Computed values

crystal	space group	system	theory	mean outward relaxation of the nearest neighbours around the defect [Å]	largest host-atom relaxation distance [Å]
monoclinic Zr$_{2}$Hf$_{4}$CN$_{5}$	C2/m	$\mathrm{V_{Hf}}^{×}$, cell size N$_{atoms}$ = 36	r2SCAN meta-GGA	0.111	0.135
Ca2AuCu	P4/mmm	neutral Ca vacancy, 32-atom cell	r2SCAN meta-GGA	0.185	0.219
tetragonal CoRhNb$_{2}$	P4/mmm	$\mathrm{V_{Nb}}^{×}$, cell size N$_{atoms}$ = 32	r2SCAN meta-GGA	-0.117	0.364
tetragonal AlCuTi$_{4}$	P4/mmm	$\mathrm{Al_{Cu}}^{×}$, cell size N$_{atoms}$ = 24	r2SCAN meta-GGA	0.031	0.046
RbNa4I5	C2/m	neutral I vacancy (next to 4 Na and 2 Rb), 30-atom cell	r2SCAN meta-GGA	-0.074	0.170
Y8SiBi3Te4	R-3m	neutral Y vacancy (next to 2 Bi, 1 Si and 3 Te), 32-atom cell	r2SCAN meta-GGA	-0.030	0.157
PtAgCu3	I4mm	neutral Cu vacancy (next to 9 Cu and 4 Pt), 45-atom cell	r2SCAN meta-GGA	-0.056	0.163
Pt5S4Se3Te3	P1	neutral Se vacancy (site 1 of 3), 30-atom cell	r²SCAN+D3(BJ)	0.022	0.118
tetragonal AgPd$_{3}$Ca$_{2}$As$_{4}$	P$\bar{4}$m2	$\mathrm{As_{Ca}}^{×}$, cell size N$_{atoms}$ = 40	r2SCAN meta-GGA	-0.004	0.158
tetragonal Zn$_{7}$IrSr$_{2}$	P$\bar{4}$m2	$\mathrm{V_{Sr}}^{×}$, cell size N$_{atoms}$ = 30	r2SCAN meta-GGA	-0.028	0.197
rhombohedral Sc$_{2}$Y$_{3}$	R$\bar{3}$m	$\mathrm{Y_{Sc}}^{×}$, cell size N$_{atoms}$ = 35	r2SCAN meta-GGA	0.043	0.056
trigonal SnHfSe$_{2}$Te$_{2}$	P$\bar{3}$m1	$\mathrm{Te_{Sn}}^{×}$, cell size N$_{atoms}$ = 24	r²SCAN+D3(BJ)	0.075	0.075